Formula & Space group & Case & Theory & Remark & Result \\
\hline
Ga5 Ti1 V1 & Pmc21, orthorhombic & (010)-plane biaxial strain: -1% & TPSS & - & DOS near EF (about ±0.4 eV) 0.486 states/eV per atom \\
Au3 In1 O2 & Pmma, orthorhombic & [001] axis strained by +2.25%, remaining dimensions unchanged & rev-vdW-DF2 & - & DOS near EF (about ±0.4 eV) 0.187 states/eV per atom \\
Hf3 Ti1 W8 & R3m, rhombohedral & uniaxial strain ∥ [0001]: +1.6% & r²SCAN & - & DOS near EF (about ±0.4 eV) 0.426 states/eV per atom \\
Nb6Zn7 & R-3m & -4.5% biaxial strain in the (0001) plane & GGA-PBEsol & - & DOS near EF (about ±0.4 eV) 0.618 states/eV per atom \\
Pb2 Se3 Sn1 & Pmmm, orthorhombic & pressurized to 1.5 GPa & RPBE & - & DOS near EF (about ±0.4 eV) 0.381 states/eV per atom \\
SmBCO (Ba2SmCu3O7) & - & -3% biaxial strain in (001), no Poisson relaxation & GGA-PBEsol & - & DOS near EF (about ±0.4 eV) 0.586 states/eV per atom; degree of spin polarisation around EF 58.60 %; max. atomic spin moment ms 4.853 Bohr magnetons; strain-induced change in total energy 29.63 meV per atom; direction-averaged in-plane stress σip (positive for tension) -13.15 GPa \\
Al3 C5 Zr3 & P63/mmc, hexagonal & (0001)-plane biaxial strain: +2% & r²SCAN & - & DOS near EF (about ±0.4 eV) 0.090 states/eV per atom; strain-induced change in total energy 14.60 meV per atom; direction-averaged in-plane stress σip (positive for tension) 9.241 GPa \\
VO2(B) & C2/m, monoclinic & - & vdW-DF-cx & - & DOS near EF (about ±0.4 eV) 0.420 states/eV per atom; degree of spin polarisation around EF 88.29 %; max. atomic spin moment ms 1.089 Bohr magnetons \\
Mo1 Te4 W1 & P21/m, monoclinic & (001)-plane biaxial strain: -0.8% & GGA-PBEsol & - & DOS near EF (about ±0.4 eV) 0.331 states/eV per atom \\
C1 Hf5 N5 V1 & P3m1, trigonal & pressurized to 8 GPa & GGA-PBEsol & - & DOS near EF (about ±0.4 eV) 0.390 states/eV per atom \\
Hf1 O8 Ta1 Ti2 & Cmmm, orthorhombic & - & GGA-PBEsol & doubtful & DOS near EF (about ±0.4 eV) 0.345 states/eV per atom; degree of spin polarisation around EF 52.99 % \\
NiIn2S4 thiospinel & - & uniaxial strain ∥ [111]: -1.5% & GGA-PBEsol & - & DOS near EF (about ±0.4 eV) 0.665 states/eV per atom; degree of spin polarisation around EF -24.28 %; max. atomic spin moment ms 0.689 Bohr magnetons; strain-induced change in total energy 1.214 meV per atom; uniaxial stress (tension positive) -1.307 GPa \\